Calculated properties

Crystal	Symmetry	System	Method	Electron mobility μ_e at 300 K along the second-highest-mobility axis (AMSET) [cm²/(V s)]	Relative contribution of polar optical phonons to electron scattering in the pure crystal at 300 K [%]	Polar optical phonon scattering rate of electrons in the pure crystal at 300 K [per ps]	Electron mobility at n = 10¹⁹ cm⁻³ and 300 K (AMSET) [cm²/(V s)]	AMSET n-type conductivity at 300 K for n = 10¹⁹ cm⁻³ [S/cm]	AMSET-calculated best-axis power factor (PF) at 300 K, maximized over electron concentration [μW/(cm K²)]
tetragonal gold indium selenide (AuInSe2)	I-42m	temperature: 300, carriers: electrons, doping: 19	DFT (r2SCAN)	40	96	86.7	69	110	5.6